DFT results

r2SCAN gives YbAlB$_4$ in No. 55 a colour CIELAB (L*) of 73, a colour CIELAB (a*) of 1, a colour CIELAB (b*) of 8 and a colour CIELAB (C*) of 8. r2SCAN predicts that Nb$_4$ZnGe in No. 124 has a colour CIELAB (L*) of 80, a colour CIELAB (a*) of 0.00, a colour CIELAB (b*) of 3 and a colour CIELAB (C*) of 3. r2SCAN predicts that HfZn$_2$Ge in No. 123 has a colour CIELAB (L*) of 79, a colour CIELAB (a*) of 0.00, a colour CIELAB (b*) of -5 and a colour CIELAB (C*) of 5. r2SCAN predicts that TbMgSn in I4/mmm has a colour CIELAB (L*) of 73, a colour CIELAB (a*) of -1, a colour CIELAB (b*) of 2 and a colour CIELAB (C*) of 2. r2SCAN predicts that ZrIr$_4$Zn$_2$Ge in No. 123 has a colour CIELAB (L*) of 75, a colour CIELAB (a*) of 4, a colour CIELAB (b*) of -5 and a colour CIELAB (C*) of 6. r2SCAN predicts that Mg$_5$InSn$_4$ in No. 123 has a colour CIELAB (L*) of 86, a colour CIELAB (a*) of 18, a colour CIELAB (b*) of -2 and a colour CIELAB (C*) of 18. r2SCAN predicts that LaRhPdSn in No. 187 has a colour CIELAB (L*) of 74, a colour CIELAB (a*) of 3, a colour CIELAB (b*) of 3 and a colour CIELAB (C*) of 5. r2SCAN+rVV10 predicts that In$_2$BiSe in No. 141 has a colour CIELAB (L*) of 79, a colour CIELAB (a*) of 1, a colour CIELAB (b*) of -5 and a colour CIELAB (C*) of 5. r2SCAN gives tetragonal TbFe2Si2 in I4/mmm, #139 a colour CIELAB (L*) of 73, a colour CIELAB (a*) of 0.00, a colour CIELAB (b*) of 6 and a colour CIELAB (C*) of 6. r2SCAN predicts that Sr$_2$CaPt$_9$ in No. 166 has a colour CIELAB (L*) of 83, a colour CIELAB (a*) of -2, a colour CIELAB (b*) of 5 and a colour CIELAB (C*) of 6. r2SCAN predicts that Cu$_2$ZnGa in No. 225 has a colour CIELAB (L*) of 84, a colour CIELAB (a*) of -1, a colour CIELAB (b*) of -2 and a colour CIELAB (C*) of 2. r2SCAN gives ZrHg2In in P4/mmm a colour CIELAB (L*) of 84, a colour CIELAB (a*) of -3, a colour CIELAB (b*) of 6 and a colour CIELAB (C*) of 6.